Within HSE06, a neutral interstitial Li atom (Li_i) in monoclinic Ag2BaF8Ir [P2/m, no. 10] (periodic cell with 36 atoms) is found to have a M_tot per cell of 2 μB and a max. atomic spin moment ms of 0.616 μB. A neutral Ti monovacancy (V_Ti) (next to 4 Cu and 8 Ti) in tetragonal CuTi3 [P4/mmm, no. 123] (supercell size: 32 atoms, chemical potential limit: Cu-rich) was studied in r²SCAN+rVV10, where its E_form equals 2.44 eV. Within rVV10, a substitutional As impurity at the Se site (As_Se) (site 5 of 8) in trigonal ordered PtSe1.6Te0.4 [P3m1, no. 156] (1 out of 24) is found to have an electronic density of states near the Fermi level (within about 0.4 eV) of 0.330 states/eV per atom. Within HSE06, LiAlSe2 [P-4m2] is found to have a volume per atom of 22.9 Å3/atom. Within r2SCAN, the (11-20) surface plane of trigonal F6InMoZn [P312, no. 149] (film 11.0 angstroms in thickness) is found to have a surface energy σ of 0.53 J/m^2. A thin film exposing the (100) face of Fe2NiPd3 (thickness ≈ 12 Å, indexed as {112} in the underlying tetragonal cell, Ru substituted for the outermost Fe) was studied in r2SCAN, where its WF equals 4.33 eV. Within r2SCAN, the (0001) surface plane of rhombohedral Al2Ga2Rh3 [R-3m, no. 166] (film 13.5 angstroms in thickness) is found to have an avg. NN distance rNN of 2.527 Å, a height difference between the highest and lowest nuclei in the film of 11.84 Å and a shortest interatomic distance of 2.509 Å. The (110) surface plane of tetragonal NiO4Ta [I41md, no. 109] (film 9.3 angstroms in thickness) was studied in PBEsol+U, where its max. atomic spin moment ms equals 1.118 μB.